Computed values

Pd4Cu5Ag (space group P4/mmm) by r2SCAN meta-GGA => states at the Fermi level 0.26 per eV per atom